HSE06 on r2SCAN geometries gives lithium niobate (space group R3c, rhombohedral) (LiNbO$_{3}$-type, uniaxial strain perpendicular to (10-10), lateral lattice parameters fixed) (remark: not checked against measurements; the functionals may not fail in the same way) an ideal uniaxial strength at zero transverse strain (estimated at the strain where the r2SCAN stress peaks) of 8.77 GPa.